Computed values

Task: estimate the DFT-r2SCAN result for Nb5Pt3O [P6_3/mcm] (DFT-r2SCAN optimised crystal structure).
Answer: specific Sharvin conductance, (0001) plane 0.524 ×10¹⁵ S/m², specific Sharvin conductance, (10-10) plane 0.303 ×10¹⁵ S/m², specific Sharvin conductance, (11-20) plane 0.306 ×10¹⁵ S/m² and specific Sharvin conductance, (10-11) plane 0.477 ×10¹⁵ S/m²

Task: estimate the PBE0-D3(BJ) on r2SCAN+rVV10 geometries result for the reaction Si-O + H2 → Si-H + H-O of one molecule with one Si-O bond in HfSiO4 with an amorphous structure (for cleavage of one typical Si–O bond of length 1.65 Å, Si center bound to 4 O, departing O bound to 1 Si and 2 Hf, angles at O of 95° and 127° to the bond) (remark: barely checked against measurements; a learned potential made the glass; other bonds change too; probably about 0.2 eV too low, to judge by coupled cluster on molecules; the search is unsure in glasses with a metal; a higher saddle may lie on the way).
Answer: relative TS energy ΔETS (w.r.t. the gas-phase reactant and guest-free glass) 2.55 eV and activation energy relative to the molecule's lowest-energy state next to the bond 2.66 eV